HfZrTiSiO8 (I-4m2), -0.8% biaxial strain in the (001) plane / DFT (PBE) / volume 11.7 Å³/atom
B3SbN2As2 (P3m1) / DFT-LDA / density of states within about 0.2 eV of the Fermi level 0.156 states/eV per atom
LaBiIn2O6 (P-3m1) / DFT (PBEsol) / hole mass (harmonic mean over directions) 1.971 m_e
P2O3 (Fd-3m) / r2SCAN+D3(BJ) (remark: without LO-TO splitting) / highest zone-center phonon frequency 903 cm-1